4H-SiC, Al_Si-B_C pair, 4H structure, net charge +4, C3v-symmetric geometry by HSE06 at r²SCAN's lattice -> average distance between the defect B atom and 4 neighboring C atoms 1.759 Å